First-principles data

Q: What does PET-OMAD-S (machine-learned potential) give for InAuLi2 (space group #216)?
A: The isotropic shear modulus μ (Hill approximation) is 19.88 GPa, the Hill-averaged Young's modulus is 53.78 GPa, the second-order elastic constant C11 is 69.49 GPa, the second-order elastic constant C12 is 56.46 GPa, the second-order elastic constant C44 is 40.10 GPa and the polycrystalline Poisson's ratio ν (Hill average) is 0.353.